DFT results

amorphous InGaZnO4 of low density (5.24 g/cm³), H atom (of a hydroxyl; nearest O at 0.967 and 2.70 Å; its O has Ga at 1.93 Å (which has 4 O), In at 2.36 Å (6 O), Zn at 2.44 Å (5 O)) at interstitial H (charge +1; as a hydroxyl; nearest metals Ga at 2.5 Å, Zn at 2.7 Å, In at 2.9 Å, Ga at 3.0 Å and In at 3.0 Å) by HSE06 on r2SCAN geometries (remark: such values missed their lab check, which had only other elements; a learned potential made the glass) → quadrupole coupling C_Q of ²H 0.303 MHz, field-gradient asymmetry η 0.02